According to AFQMC, Br3 In1 (C2/m) (structure relaxed with r2SCAN+rVV10) has a binding energy per atom relative to free atoms of 2.73 eV per atom. Experimentally, it has a cohesive energy of 2.59 eV per atom (heats of formation).
At the r²SCAN+rVV10 level, FeB-type HfSi (Pnma) shows a binding energy per atom relative to free atoms of 6.63 eV per atom.
According to DFT (r2SCAN), MnP-type PtGe (Pnma) has a binding energy per atom relative to free atoms of 5.25 eV per atom.
At the DFT (r2SCAN) level, Cl1 F6 Na3 Sn2 (R$\bar{3}$c) shows a binding energy per atom relative to free atoms of 3.92 eV per atom.
According to DFT (r2SCAN), hessite (Ag$_2$Te) has a binding energy per atom relative to free atoms of 2.76 eV per atom. As measured, it has a cohesive energy of 2.82 eV per atom (heats of formation).
At the DFT (r2SCAN) level, tremolite Ca$_2$Mg$_5$Si$_8$O$_{22}$(OH)$_2$ shows a binding energy per atom relative to free atoms of 5.99 eV per atom.
According to DFT (r2SCAN), B2 TiNi (Pm-3m) has a binding energy per atom relative to free atoms of 4.98 eV per atom.
According to diffusion Monte Carlo, alpha-CdSO4 (Pmn21, #31) (on the r2SCAN structure) has a binding energy per atom relative to free atoms of 3.99 eV per atom.
According to DFT (r2SCAN), P2 S6 Zn2 (C2/m) has a binding energy per atom relative to free atoms of 3.25 eV per atom.
According to r²SCAN+rVV10, hexagonal CrH (P6$_3$/mmc) has a binding energy per atom relative to free atoms of 3.01 eV per atom.
According to DFT (r2SCAN), corundum-type V2O3 (R-3c) has a binding energy per atom relative to free atoms of 6.21 eV per atom. When it is measured, the cohesive energy is 6.2 eV per atom (heat of atomization of crystalline solid).
At the r²SCAN+rVV10 level, α-Ti shows a binding energy per atom relative to free atoms of 4.90 eV per atom. As measured, it has a cohesive energy of 473 kJ/mol (298 K).